{"formula": "wurtzite BeSe", "sg": "P63mc", "xc": "r2SCAN meta-GGA", "remark": "signs depend on the cell's orientation", "Pockels tensor component r13 (electronic part) [pm/V]": 0.20}
{"formula": "Al2CS", "sg": "P-4m2", "xc": "r2SCAN meta-GGA", "remark": "signs depend on the cell's orientation", "Pockels tensor component r51 (electronic part) [pm/V]": -0.80, "Pockels tensor component r13 (electronic part) [pm/V]": -0.83}
{"formula": "Cu2Al2Te3S", "sg": "C2", "xc": "r²SCAN and r²SCAN+rVV10", "remark": "signs depend on the cell's orientation", "Pockels tensor component r12 (electronic part) [pm/V]": 0.30}